{"formula": "wurtzite MgTe", "case": "substitutional phosphorus impurity at the magnesium site, substituted fraction x = 1/24", "xc": "r²SCAN", "M_tot per cell [Bohr magnetons]": 1, "maximum spin magnetic moment on a single atom [Bohr magnetons]": 0.494}
{"formula": "Ba₂AuO₂Br", "sg": "R3̄m", "case": "neutral missing bromine atom, 24-atom supercell", "xc": "r²SCAN", "M_tot per cell [Bohr magnetons]": 1, "maximum spin magnetic moment on a single atom [Bohr magnetons]": 0.013}
{"formula": "CaSc₄NiO₈", "sg": "R3m", "case": "neutral missing nickel atom, 56-atom supercell", "xc": "r2SCAN+rVV10", "M_tot per cell [Bohr magnetons]": 4, "maximum spin magnetic moment on a single atom [Bohr magnetons]": 1.660}
{"formula": "SiO₂", "sg": "I4̄2d", "case": "substitutional cadmium impurity at the silicon site, substituted fraction x = 1/16", "xc": "PBEsol", "M_tot per cell [Bohr magnetons]": 2, "maximum spin magnetic moment on a single atom [Bohr magnetons]": 0.292}
{"formula": "KFeMo2O8", "sg": "P-3", "case": "neutral Fe-on-Mo antisite, 36-atom cell", "xc": "SCAN+rVV10", "M_tot per cell [Bohr magnetons]": 17, "maximum spin magnetic moment on a single atom [Bohr magnetons]": 4.128}
{"formula": "HfVMn₄", "sg": "F4̄3m", "case": "substitutional tantalum impurity at the hafnium site, substituted fraction x = 1/4", "xc": "PBEsol", "remark": "doubtful", "M_tot per cell [Bohr magnetons]": 4.939, "maximum spin magnetic moment on a single atom [Bohr magnetons]": 0.347}
{"formula": "TlCuMnSe₂", "sg": "I4̄m2", "case": "substitutional bismuth impurity at the manganese site, substituted fraction x = 1/5", "xc": "GAM", "remark": "not the ground state", "M_tot per cell [Bohr magnetons]": 19, "maximum spin magnetic moment on a single atom [Bohr magnetons]": 4.260}
{"formula": "Mn₂Cl₂BrI", "sg": "Cm", "case": "substitutional silver impurity at the manganese site (next to 3 Br and 3 Cl), substituted fraction x = 1/8", "xc": "LDA", "remark": "doubtful: the moment doesn't fit the electron count, so bands are partly filled on this k-mesh", "M_tot per cell [Bohr magnetons]": 4.72, "maximum spin magnetic moment on a single atom [Bohr magnetons]": 4.258}